## Mg2Hg2OF6 (Fd-3m, no. 227)
r2SCAN results
Bader partial charge averaged over Mg sites: 1.79 e
Bader partial charge averaged over Hg sites: 1.22 e
Bader partial charge averaged over O sites: -0.94 e
Bader partial charge averaged over F sites: -0.85 e

## LaZrNi2Ge2 (P-3m1)
r2SCAN results
compression modulus: 116 GPa